Mo₃N₆TiZr₂ (P312), neutral antisite Zr on the Mo sublattice (Zr_Mo) (site 3 of 3), 36-atom supercell, referenced to the pure elements by r2SCAN → formation energy -1.09 eV
cadmium diarsenide (Pna2₁), neutral As vacancy (V_As) (site 1 of 2), supercell of 24 atoms, under cadmium-rich conditions by PET-OMAD-S (machine-learned potential) → formation energy 1.41 eV
SiP, neutral P vacancy in a sheet, 64-atom cell, P-rich by HSE06 (remark: doubtful: it includes the strain energy of another functional's geometry) → formation energy 3.39 eV
In3PAs2 (Cm), neutral In interstitial, 36-atom cell, from the pure elements by HSE06 (remark: doubtful: it includes the strain energy of another functional's geometry) → formation energy 2.78 eV
CaGeLi₂ (Fm-3m), neutral Li interstitial (Liᵢ), 64-atom supercell, referenced to the pure elements by PET-MAD-S 1.6 (machine-learned potential) → formation energy 1.92 eV
Sc3Zr (C2/m), neutral Zr vacancy, 32-atom cell, Sc-rich by r2SCAN+SOC → formation energy 1.80 eV
CdPbSe₂ (R3m), neutral Cd vacancy (V_Cd), 28-atom supercell, referenced to the pure elements by MACE-MPA-0 (machine-learned potential) (remark: doubtful: it includes the strain energy of another functional's geometry) → formation energy 1.67 eV
La₃O₃S (R-3), neutral S vacancy (V_S), 28-atom supercell, referenced to the pure elements by HSE06 → formation energy 5.08 eV
Ag₇Ca₃Zn₂ (C2/m), neutral Zn vacancy (V_Zn), 36-atom supercell, referenced to the pure elements by optPBE-vdW (remark: doubtful: it includes the strain energy of another functional's geometry) → formation energy 0.47 eV
Fe₂Ni₃PdPt₂ (P4mm), neutral Fe vacancy (V_Fe) (next to 4 Ni, 4 Pd and 4 Pt), 32-atom supercell, referenced to the pure elements by rev-vdW-DF2 (remark: doubtful: it includes the strain energy of another functional's geometry) → formation energy 1.14 eV
Ba₃Cl₂Si (Immm), neutral Si vacancy (V_Si), 30-atom supercell, referenced to the pure elements by r2SCAN → formation energy 1.47 eV
MgMn₂O₆Sn (R3), neutral Mn vacancy (V_Mn) (site 1 of 2), 40-atom supercell, referenced to the pure elements by r2SCAN+rVV10 → formation energy 3.99 eV
InGa5Sb6 (R3), neutral Sb interstitial, 24-atom cell, from the pure elements by PBEsol → formation energy 2.43 eV
In₂STe₂ (Fdd2), neutral interstitial Ne atom (Neᵢ), 30-atom supercell, referenced to the pure elements by LDA (remark: doubtful: it includes the strain energy of another functional's geometry) → formation energy -0.01 eV
CoSiTa (Pnma), neutral Ta vacancy (V_Ta), 24-atom supercell, referenced to the pure elements by r2SCAN+rVV10 → formation energy 3.91 eV
PtTa (Pmma), neutral antisite Pt on the Ta sublattice (Pt_Ta) (site 1 of 2), supercell of 24 atoms, under tantalum-rich conditions by PET-MAD-S 1.6 (machine-learned potential) → formation energy 1.27 eV
MgS₃TeZn₃ (Pm), neutral S vacancy (V_S) (site 3 of 3), 32-atom supercell, referenced to the pure elements by PBEsol → formation energy 3.60 eV
MoS₈Sn₂W (P3m1), neutral Sn vacancy (V_Sn) (site 1 of 2), 36-atom supercell, referenced to the pure elements by HSE06+D3(BJ) (remark: doubtful: it includes the strain energy of another functional's geometry) → formation energy 5.13 eV
S₆Se₂Sn₃Ti (P-3m1), neutral S interstitial (Sᵢ), 36-atom supercell, referenced to the pure elements by r2SCAN+D3(BJ) → formation energy 1.51 eV
RbSTl (R3m), neutral antisite Tl on the Rb sublattice (Tl_Rb), 36-atom supercell, referenced to the pure elements by r2SCAN → formation energy 1.23 eV
AsBi₂Hf₄P (P-3m1), neutral P interstitial (Pᵢ), 32-atom supercell, referenced to the pure elements by optB86b-vdW (remark: doubtful: it includes the strain energy of another functional's geometry) → formation energy 2.32 eV
ZrCoZnIn (F-43m), neutral Zn-on-Zr antisite, 32-atom cell, from the pure elements by MACE-MPA-0 (machine-learned potential) → formation energy 1.25 eV
Pb₇Se₃Te₄ (P1), neutral Te vacancy (V_Te) (site 3 of 4), 42-atom supercell, referenced to the pure elements by HSE06 → formation energy 2.23 eV
Al₃As₂InSb₂ (R3m), neutral Sb vacancy (V_Sb) (site 2 of 2), 32-atom supercell, referenced to the pure elements by PBEsol → formation energy 3.25 eV
Ge₂SSnTe₂ (Pm), neutral interstitial H atom (Hᵢ), 24-atom supercell, referenced to the pure elements by PBEsol → formation energy 1.07 eV
HgSeTeZn (P3m1), neutral Zn vacancy (V_Zn) (next to 3 Se and 1 Te), 32-atom supercell, referenced to the pure elements by AM05 (remark: doubtful: it includes the strain energy of another functional's geometry) → formation energy 2.06 eV
As₅GaIn₅N (P1), neutral antisite Ga on the In sublattice (Ga_In) (site 5 of 5), 24-atom supercell, referenced to the pure elements by MACE-MPA-0+D3(BJ) (machine-learned potential) → formation energy -0.34 eV
SnGe3Se8 (C2), neutral Ge vacancy (site 2 of 2), 36-atom cell, from the pure elements by r2SCAN → formation energy 2.56 eV
Y6AlTe2 (P-62m), neutral Te-on-Y antisite (11-fold site), 27-atom cell, from the pure elements by vdW-DF3-opt1 (remark: doubtful: it includes the strain energy of another functional's geometry) → formation energy -1.53 eV
Ga7P3AsSb3 (P1), neutral Ga vacancy (site 2 of 7), 42-atom cell, from the pure elements by r2SCAN (remark: doubtful) → formation energy 2.94 eV
AsIn₅P₃Sb (Cm), neutral P vacancy (V_P) (site 3 of 3), 30-atom supercell, referenced to the pure elements by HSE06 (remark: doubtful: it includes the strain energy of another functional's geometry) → formation energy 2.99 eV
Ti2ZnAl (P4/mmm), neutral Al-on-Zn antisite, 32-atom cell, from the pure elements by TM (remark: doubtful: it includes the strain energy of another functional's geometry) → formation energy -0.37 eV